Simulation summary

At the GGA-PBEsol level, Al2 Ga1 Mg1 Zn1 (I4mm, No. 107) shows a resistivity ρ at 300 K of 8 uOhm cm.